Computed values

DFT-HSE06 gives distorted infinite-layer CaFeO2 a theoretical minimum direct band gap of 2.48 eV. DFT-HSE06 gives NaMoNF4 in Cc a theoretical minimum direct band gap of 4.03 eV. DFT-HSE06 predicts that monoclinic Li3BrF6 in #8 has a theoretical minimum direct band gap of 5.33 eV, a mass density of 3.02 g/cm^3 and a ΔE vs. competing phases of 61 meV atom⁻¹. r2SCAN+rVV10 predicts that cubic Mg2RuH6 in #225 has a theoretical minimum direct band gap of 3.49 eV. rev-vdW-DF2 predicts that orthorhombic Hg2CdBr6 in #21 has a theoretical minimum direct band gap of 1.48 eV. HSE06+D3 gives orthorhombic GaH2(NH2) in #38 a theoretical minimum direct band gap of 4.46 eV, a mass density of 2.46 g/cm^3 and a ΔE vs. competing phases of 27 meV atom⁻¹. Experimentally, GaH2(NH2) (monoclinic) has a density of 2.361 g/cm³ (106 K, X-ray density). DFT-HSE06 predicts that rhombohedral K2ZrAs2O6 in #166 has a theoretical minimum direct band gap of 4.68 eV, a mass density of 3.95 g/cm^3 and a ΔE vs. competing phases of 42 meV atom⁻¹. DFT-HSE06 predicts that monoclinic FePTe in #14 has a theoretical minimum direct band gap of 1.86 eV. DFT-HSE06 predicts that orthorhombic LiAsO3 in #62 has a theoretical minimum direct band gap of 3.71 eV. DFT-r2SCAN predicts that orthorhombic SrPdS in #63 has a theoretical minimum direct band gap of 0.51 eV. DFT-HSE06 predicts that monoclinic FrHBr2 in #12 has a theoretical minimum direct band gap of 5.20 eV. DFT-HSE06 predicts that Zn2GeS4 in I-4 has a theoretical minimum direct band gap of 3.11 eV. DFT-HSE06 predicts that monoclinic Ga2S3 in Cc has a theoretical minimum direct band gap of 2.95 eV. Measurements on it find a band gap of 2.8 eV. DFT-HSE06 gives rhombohedral Hg3ZrTe2Br6 in #166 a theoretical minimum direct band gap of 3.26 eV. DFT-HSE06 predicts that KTlTe2 in P63/mmc has a theoretical minimum direct band gap of 1.39 eV. DFT-HSE06 predicts that monoclinic Sn3SeS2 in #11 has a theoretical minimum direct band gap of 0.91 eV.